Formula; Case; Functional; Remark; A_iso(⁸⁹Y) [MHz]; A_dip(⁸⁹Y) (A∥ = A_iso + 2A_dip) [MHz]
C-type yttrium oxide; yttrium vacancy, charge 0, spin 1/2, on the Y site with 6 O at a mean 2.28 Å, about C2 symmetry, nucleus: Y with 6 O at 2.19 to 2.61 Å, 2.61 Å from the atom with the most spin, mean of 2 alike; HSE; the isotropic part lacks core polarization; 1.37; -0.22